Simulation summary

| crystal | symmetry | functional | result |
|---|---|---|---|
| Eu5Rh2 | C2/c | r²SCAN | PDOS(E_F) of europium 5d orbitals per eV per atom of Eu 0.43; PDOS(E_F) of europium 4f orbitals per eV per atom of Eu 0.51; PDOS(E_F) of rhodium 4d orbitals per eV per atom of Rh 0.30 |
| YCoGa | Pnma | r²SCAN | PDOS(E_F) of yttrium 4d orbitals per eV per atom of Y 0.60; PDOS(E_F) of cobalt 3d orbitals per eV per atom of Co 0.66; PDOS(E_F) of gallium 4s orbitals per eV per atom of Ga 0.026; PDOS(E_F) of gallium 4p orbitals per eV per atom of Ga 0.37 |